First-principles data

Compound; Space group; Theory; Density [g/cm³]; States at Fermi level [per eV per atom]
LaCCl; No. 12; r2SCAN+rVV10; 4.46; 0.341